Computed values

formula  symmetry  theory  net magnetic moment μ [Bohr magnetons per atom]
CaPd₂Si₂  I4/mmm  DFT (r2SCAN)  0.0
Heusler Pd₂HfAl  -  DFT (r2SCAN)  0.0
TiCr₃B₄  Cm  DFT (r2SCAN)  0.0
BaAuBi  P6₃/mmc  r²SCAN+rVV10  0.0
WC-type ZrSe  -  DFT (r2SCAN)  0.0
La₂PTe  R3̄m  DFT (PBE)  0.0
Re₄Al₃Si₅  Pmm2  DFT (r2SCAN)  0.0
AgSe  C2/m  r²SCAN+rVV10  0.0